DFT results

Q: What does DFT-HSE06 give for P on N's site next to interstitial F in wurtzite GaN (P63mc) (charge 0, spin 1/2, about Cs symmetry, nucleus: Ga with 4 N at 1.96 to 2.01 Å and 1 F at 2.08 Å, 3.75 Å from the atom with the most spin, mean of 2 alike) (remark: this charge is never the stable one)?
A: The quadrupole coupling eQVzz/h of ⁶⁹Ga is -5.26 MHz, the field-gradient asymmetry η is 0.78, the net spin on the atom (in its Voronoi cell) is -0.001 electrons, the net s spin on the atom (in its PAW sphere) is -0.001 electrons, the net p spin on the atom (in its PAW sphere) is -0.001 electrons and the net d spin on the atom (in its PAW sphere) is 0.001 electrons.

Q: What does DFT-HSE06 give for the Na_{Ga} defect in β-Ga2O3 (C2/m) (charge -1, spin 1/2, on the Ga site with 6 O at a mean 2.00 Å, about C1 symmetry, nucleus: Ga with 6 O at 1.94 to 2.07 Å, 4.45 Å from the atom with the most spin)?
A: The quadrupole coupling eQVzz/h of ⁶⁹Ga is 12.2 MHz, the field-gradient asymmetry η is 0.30, the net spin on the atom (in its Voronoi cell) is 0.001 electrons and the net d spin on the atom (in its PAW sphere) is 0.001 electrons.